{"compound": "BeTlKF6", "space_group": "P2_1/m", "method": "DFT-r2SCAN", "energy above the hull (EAH) [meV/atom]": 0.0, "cohesive energy [eV/atom]": 4.13, "crystal density [g/cc]": 5.29, "ΔHf (incl. SOC) [eV/atom]": -2.777}
{"compound": "Ba5Al5Sb", "space_group": "P-6m2", "method": "DFT-r2SCAN", "CIELAB lightness L*": 74, "a* coordinate in CIELAB color space": 2, "colour coordinate b*": -1, "C* (CIELAB color)": 2}